Computed values

Compound	Case	Functional	Remark	log10 of the net rate per site in s⁻¹ at 150 °C, for this reaction in the absence of competing ones	log10 of the net rate per site in s⁻¹ at 250 °C, for this reaction in the absence of competing ones	log10 of the net rate per site in s⁻¹ at 350 °C, for this reaction in the absence of competing ones
amorphous HfO₂ with 6.7 OH/nm²	reaction HfCl4 → HfCl3* + Cl* at a full inhibitor layer of benzoic acid (bound by PhCOOH + OH* → C7H5O2* + H2O; 5.0 per nm²), 1.19 nm² periodic slab, gas held at 10 Pa	transition-state theory on ωB97M-V//r2SCAN+rVV10	not checked against measurements; a higher saddle may lie on the way; one patch of a glass that a learned potential made; the product can fall back, so it assumes a further step that takes 1 s; with estimated vibrations	-31.7	-28.2	-25.9